DFT results

* IrIn2 in Fm-3m, (110) surface, 11.2 Å film: DFT-LDA (remark: doubtful) DOS within ~0.2 eV of E_F 0.463 states/eV per atom
* Co5Ga4Al in P4/mmm, (110) surface, 4.0 Å film: r2SCAN meta-GGA DOS within ~0.2 eV of E_F 0.572 states/eV per atom, DOS spin polarization near E_F -33.53 %, largest on-site spin moment 1.484 μB